Simulation summary

Cs2PtC2 (P-3m1), neutral C vacancy, 30-atom cell
functional: HSE06@PBE
computed largest spacing between adjacent energy levels near the Fermi level: 1.468 eV
computed energy gap between occupied and unoccupied states: 1.468 eV
net spin magnetization integrated over the cell: 2 μB
highest spin magnetic moment among all atomic sites: 0.338 μB

Al<sub>3</sub>GaP<sub>4</sub> (P-43m)
functional: PET-MAD-S 1.6 (machine-learned potential)
mean atomic volume: 20 Å^3/atom

YBi<sub>3</sub>Cl<sub>12</sub> (Im-3m)
functional: r²SCAN
remark: doubtful: the cell and its end members may not have kept one structure
energy relative to the composition-weighted average of BiCl<sub>3</sub> and YCl<sub>3</sub> in their Pm-3m forms: 9.188 meV/atom

Cd<sub>2</sub>SeTe(11-20) surface (R3m), slab thickness = 6.7 Å
functional: LDA
VBM depth below vacuum: 5.5 eV

In<sub>4</sub>AlAs<sub>5</sub> (R3m)
functional: PET-OMAD-S+D3(BJ) (machine-learned potential)
single-crystal elastic constant C44: 23.19 GPa

B<sub>4</sub>N<sub>3</sub>P (Cm), substitutional carbon impurity at the nitrogen site (site 2 of 3), substitution level 1/12
functional: MACE-MPA-0 (machine-learned potential)
substitution energy: 1.8 eV

CaGa2As2 (R-3m), (11-20) surface, 6.1 Å film
functional: MACE-MPA-0 (machine-learned potential)
surface energy: 0.7 J/m2

ZrSi<sub>2</sub> (zirconium disilicide) (Cmcm)
functional: WC
N(E) within ~0.4 eV of E<sub>F</sub>: 0.250 states/eV per atom